DFT results

α-cristobalite SiO₂(101) at a single-silanol coverage of 4.9 groups/nm², etch step (*O)3SiF + H2O(g) → (*O)2SiF(OH) + *OH (H2O breaking the Si-O back bond; biaxially strained by +4%), lateral cell size: 1.76 nm² by transition-state theory on HSE06-D3(BJ)//r²SCAN+rVV10 with a ωB97M-V cluster correction (remark: r2SCAN+rVV10 missed its lab check on barriers; a higher saddle may lie on the way; the reference surface relaxed to a lower form) -> log10 of the rate of crossing the barrier in s⁻¹ (from the gas at 1 Torr, per free site, 25 °C) -14.5, log10 of the rate of crossing the barrier in s⁻¹ (from the gas at 1 Torr, per free site, 250 °C) -7.4, log10 of the rate of crossing the barrier in s⁻¹ (from the gas at 1 Torr, per free site, 600 °C) -3.5, log10 of the rate constant of crossing the barrier in s⁻¹ (from the adsorbed state, 25 °C) -14.3, log10 of the rate constant of crossing the barrier in s⁻¹ (from the adsorbed state, 250 °C) -2.8, log10 of the rate constant of crossing the barrier in s⁻¹ (from the adsorbed state, 600 °C) 3.3